DFT results

SiO₂(101) surface in the α-cristobalite phase with a silanol number of 4.9 OH/nm² (single silanols), etch step (*NH)Si(CH3)3 + HF(g) → *NH2 + SiF(CH3)3(g) (HF breaking the last Si-N back bond), cell area 1.63 nm² by r²SCAN+rVV10 (remark: a proton is already shared or passed in the adsorbed state) → ZPE correction to the reactant adsorption energy 0.09 eV
Si(100)-2×1 slab with the dangling bond of every dimer atom saturated by one H, reaction Si-H* + Ge(OEt)4 → Si-Ge(OEt)3* + EtOH (ligand exchange on a hydrogen-ended surface), cell area 1.18 nm² by r²SCAN+rVV10 → zero-point energy correction to the adsorption energy before reaction 0.00 eV, ZPE correction to the reaction energy from separated reactants to separated products 0.07 eV
stepped (000-1) surface of 4H-SiC (bilayer step height), all other surface sites capped by H, reaction Si2H6(g) → SiH3* + SiH3* (dissociative adsorption; SiH3 goes to the C atom and SiH3 to the Si atom) at an atom of a step's edge and the lower terrace's nearest (bare Si and bare C), 2.62 nm² supercell by r²SCAN+rVV10 → zero-point energy correction to the adsorption energy before reaction -0.01 eV, zero-point vibrational energy (ZPVE) correction to the reaction energy of the product relative to the separated reactants 0.16 eV
LiF(100) surface, ligand transfer F* + B(NMe2)3 → NMe2* + BF(NMe2)2, which hands NMe2 to a top Li atom (originally bonded to 5 F), 1.18 nm² supercell by r²SCAN+rVV10 → zero-point correction to the adsorption energy before reaction -0.01 eV
clean Ge(001)-2×1, reaction AlCl3(g) → AlCl2* + Cl* (dissociative adsorption; the two halves go to the two atoms of one dimer) at whichever two nearby dimer atoms give the lowest path (bare Ge and bare Ge), 2.56 nm² cell by r²SCAN+rVV10 → zero-point energy correction to the adsorption energy before reaction 0.03 eV, zero-point vibrational energy (ZPVE) correction to the reaction energy of the product relative to the separated reactants 0.02 eV
NH₂/NH-terminated β-Si₃N₄(0001) (6.0 NH₂ nm⁻², 6.0 NH nm⁻²), reaction N-H* + MnCp2 → N-Mn(C5H5)* + CpH (first ligand exchange), 1.50 nm² supercell by r²SCAN+rVV10 (remark: a bond of the adsorbed molecule has already changed) → zero-point energy correction to the adsorption energy before reaction 0.03 eV